r2SCAN on r2SCAN+rVV10 geometries run on amorphous InGaZnO4 surface at a coverage of 6.9 OH per nm², adsorbed product of the step O-Ti(NMe2)3* + H2O → O-Ti(NMe2)2(OH)* + HNMe2 (earlier: Ti(NMe2)4 binds at O-H and loses NMe2 as HNMe2), coverage 0.86 per nm² (remark: one small patch, and a learned potential made the glass; the surface is metastable, as it has a lower form; the product may have lower forms) finished: vacuum-level shift upon adsorption (vs. the adsorbate-free surface) = -0.25 eV
r2SCAN on r2SCAN+rVV10 geometries run on clean anatase-TiO2(101) slab, intact adsorbed SiHCl3, coverage 0.86 per nm² (remark: at best metastable, as a reacted form is lower) finished: vacuum-level shift upon adsorption (vs. the adsorbate-free surface) = -0.32 eV
r2SCAN on r2SCAN+rVV10 geometries run on bare Cu2O(111), reacted SiH2(NEt2)2 (split into C8H21N2Si (on Cu and O) and H (on Cu)), coverage 0.81 per nm² (remark: another termination may be more stable; the surface is metastable, as it has a lower form; includes a rearrangement of the slab; other products may be lower) finished: vacuum-level shift upon adsorption (vs. the adsorbate-free surface) = -1.43 eV
r2SCAN on r2SCAN+rVV10 geometries run on amorphous Ta2O5 surface at a coverage of 4.7 OH per nm², adsorbed product of the step O-H* + O-AlEt2* → (O)2AlEt* + C2H6 (earlier: AlEt3 monomer binds at O-H and loses Et as C2H6), coverage 0.79 per nm² (remark: one small patch, and a learned potential made the glass; the surface is metastable, as it has a lower form; the product may have lower forms) finished: vacuum-level shift upon adsorption (vs. the adsorbate-free surface) = 0.42 eV